DFT results

r2SCAN+rVV10 gives the (110) surface of CsSnI3 (P4/mbm) (ending in half a plane of Sn2I2 over I, from the bulk band edges) an EA of 3.9 eV.